Calculated properties

ZnTe (space group F-43m) doped with 5.6×10²⁰ cm⁻³ I occupying 3.12% of the Te sublattice, periodic array of neutral dopants, at the undoped r2SCAN+rVV10 lattice, no spin-orbit coupling | LAK on r2SCAN geometries (remark: not checked against measurements) | E_c(L) − E_CBM in the undoped host 0.255 eV | dopant-induced change in the L-valley offset from the conduction band edge 0.021 eV
GaP (space group F-43m) doped with 7.7×10²⁰ cm⁻³ Se occupying 3.12% of the P sublattice, periodic array of neutral dopants, at the undoped r2SCAN lattice, no spin-orbit coupling | TASK on r2SCAN geometries (remark: not checked against measurements) | E_c(L) − E_CBM in the undoped host 0.232 eV | dopant-induced change in the L-valley offset from the conduction band edge 0.042 eV | E_c(Γ) − E_CBM in the undoped host 0.797 eV | shift of the Γ-point conduction band valley relative to E_C after doping -0.018 eV
F-43m phase of GaP with Ge-for-Ga substitution at 6.25% of the Ga positions (doping level 1.5×10²¹ cm⁻³), periodic array of neutral dopants, at the undoped r2SCAN lattice, no spin-orbit coupling | DFT-r2SCAN (remark: not checked against measurements) | E_c(L) − E_CBM in the undoped host 0.186 eV | dopant-induced change in the L-valley offset from the conduction band edge -0.005 eV | E_c(Γ) − E_CBM in the undoped host 0.485 eV | shift of the Γ-point conduction band valley relative to E_C after doping 0.070 eV
GaP (space group F-43m) doped with 7.7×10²⁰ cm⁻³ Al occupying 3.12% of the Ga sublattice, periodic array of neutral dopants, at the undoped r2SCAN lattice, no spin-orbit coupling | DFT-r2SCAN (remark: not checked against measurements) | E_c(L) − E_CBM in the undoped host 0.184 eV | dopant-induced change in the L-valley offset from the conduction band edge 0.021 eV | E_c(Γ) − E_CBM in the undoped host 0.486 eV | shift of the Γ-point conduction band valley relative to E_C after doping 0.040 eV